{"formula": "orthorhombic ScUS3", "sg": "No. 63", "xc": "r2SCAN", "maximum local magnetic moment [μ_B]": 2.44, "magnetic polarization J [T]": 0.00, "energy of the lowest non-ferromagnetic order relative to the ferromagnetic state [meV per magnetic atom]": -16}
{"formula": "monoclinic HgMnWBr7", "sg": "No. 5", "xc": "r2SCAN+U+rVV10", "maximum local magnetic moment [μ_B]": 4.52, "magnetic polarization J [T]": 0.19, "energy of the lowest non-ferromagnetic order relative to the ferromagnetic state [meV per magnetic atom]": -175}
{"formula": "monoclinic K2CuMnBr6", "sg": "No. 14", "xc": "r2SCAN+U+rVV10", "maximum local magnetic moment [μ_B]": 4.41, "magnetic polarization J [T]": 0.17, "energy of the lowest non-ferromagnetic order relative to the ferromagnetic state [meV per magnetic atom]": 6}
{"formula": "GdAl2Si2", "sg": "P-3m1", "xc": "PBE", "maximum local magnetic moment [μ_B]": 6.94, "magnetic polarization J [T]": 0.80, "magnitude of the spin polarisation of the Fermi-level density of states [%]": 18, "energy of the lowest non-ferromagnetic order relative to the ferromagnetic state [meV per magnetic atom]": 3}
{"formula": "triclinic Na6Ru3O10", "sg": "No. 1", "xc": "r2SCAN", "maximum local magnetic moment [μ_B]": 1.41}
{"formula": "rhombohedral Li6GaSi", "sg": "No. 160", "xc": "r2SCAN", "remark": "the magnetic order is undecided", "maximum local magnetic moment [μ_B]": 0.04, "magnetic polarization J [T]": 0.04, "magnitude of the spin polarisation of the Fermi-level density of states [%]": 28, "energy of the lowest non-ferromagnetic order relative to the ferromagnetic state [meV per magnetic atom]": 3}
{"formula": "KLaFe2O5", "sg": "P4/mmm", "xc": "r2SCAN+U", "maximum local magnetic moment [μ_B]": 3.70, "magnetic polarization J [T]": 0.00, "energy of the lowest non-ferromagnetic order relative to the ferromagnetic state [meV per magnetic atom]": -293}
{"formula": "monoclinic Cr2Nb4O13", "sg": "No. 12", "xc": "r2SCAN+U", "remark": "the magnetic order is undecided", "maximum local magnetic moment [μ_B]": 2.41, "energy of the lowest non-ferromagnetic order relative to the ferromagnetic state [meV per magnetic atom]": 0.0}
{"formula": "SrCa2Mn6P6", "sg": "R-3", "xc": "r2SCAN+rVV10", "maximum local magnetic moment [μ_B]": 3.83, "magnetic polarization J [T]": 0.00, "energy of the lowest non-ferromagnetic order relative to the ferromagnetic state [meV per magnetic atom]": -403}
{"formula": "tetragonal Mn3CN", "sg": "No. 107", "xc": "r2SCAN", "maximum local magnetic moment [μ_B]": 3.20, "magnetic polarization J [T]": 0.00, "magnitude of the spin polarisation of the Fermi-level density of states [%]": 0.0, "energy of the lowest non-ferromagnetic order relative to the ferromagnetic state [meV per magnetic atom]": -175}
{"formula": "Rb2NiF4", "sg": "I4/mmm", "xc": "r2SCAN+U", "maximum local magnetic moment [μ_B]": 1.74, "magnetic polarization J [T]": 0.00, "energy of the lowest non-ferromagnetic order relative to the ferromagnetic state [meV per magnetic atom]": -44}
{"formula": "AuRuF6", "sg": "P-1", "xc": "r2SCAN", "maximum local magnetic moment [μ_B]": 1.18, "magnetic polarization J [T]": 0.00, "energy of the lowest non-ferromagnetic order relative to the ferromagnetic state [meV per magnetic atom]": -12}
{"formula": "orthorhombic RbMnFeS3", "sg": "No. 40", "xc": "r2SCAN", "maximum local magnetic moment [μ_B]": 3.65, "magnetic polarization J [T]": 0.00, "energy of the lowest non-ferromagnetic order relative to the ferromagnetic state [meV per magnetic atom]": -414}
{"formula": "tetragonal NaFe4Al8", "sg": "No. 139", "xc": "r2SCAN", "maximum local magnetic moment [μ_B]": 2.11, "magnetic polarization J [T]": 0.48, "magnitude of the spin polarisation of the Fermi-level density of states [%]": 21, "energy of the lowest non-ferromagnetic order relative to the ferromagnetic state [meV per magnetic atom]": 24}
{"formula": "monoclinic KNaFeO(PO4)", "sg": "No. 11", "xc": "r2SCAN", "maximum local magnetic moment [μ_B]": 3.52, "magnetic polarization J [T]": 0.00, "energy of the lowest non-ferromagnetic order relative to the ferromagnetic state [meV per magnetic atom]": -327}
{"formula": "hexagonal NiSe", "xc": "r2SCAN+rVV10", "maximum local magnetic moment [μ_B]": 1.12, "magnetic polarization J [T]": 0.00, "energy of the lowest non-ferromagnetic order relative to the ferromagnetic state [meV per magnetic atom]": -161}